{"formula": "SiMe2(NMe2)2 adsorbed on Ir(111), with a quarter layer of O in fcc hollows (2×2)", "case": "coverage 0.98 per nm², intact", "xc": "r2SCAN+rVV10", "deformation energy of the surface [eV]": 0.05, "deformation energy of the adsorbate [eV]": 0.55, "interaction energy of the deformed adsorbate and surface [eV]": -2.25, "nonlocal dispersion term of the adsorption energy [eV]": -0.85}